formula & symmetry & theory & computed VBM–CBM gap [eV] \\
\hline
HfSn2ZrS8 & C2/m & LAK & 1.02 \\